r2SCANh gives monoclinic AgCdGaTe$_3$ in Cm, #8 a computed bandgap energy of 0.79 eV.
r2SCAN meta-GGA predicts that BiSc6S3 in P21/m has a formation enthalpy of -1.39 eV/atom.
DFT-LDA gives monoclinic ZrNb$_5$C$_6$ in C2/m, #12 a bulk modulus B$_0$ of 319 GPa.
r2SCAN meta-GGA predicts that monoclinic Pd$_6$CuTe(112) in C2/m, #12 has a specific surface energy of 1.19 J/m^2.